Simulation summary

We ran hybrid DFT (HSE06) on a neutral Al-on-Fe antisite in TaRuFeAl intermetallic in #216 (32 atoms per supercell) and found that its theoretical occupied-unoccupied gap is 0.000 eV.

When a substitutional Se impurity at the Ga site in hexagonal YGaO₃ in #185 (substitution level 1/6) is calculated with vdW-DF-cx, the theoretical occupied-unoccupied gap is 0.176 eV.